Computed values

GGA-PBEsol predicts that the indium scandium gallium oxide InScGa₂O₆ [R3] (remark: doubtful) has a hole effective mass (harmonic mean over directions) of 1.895 m_0.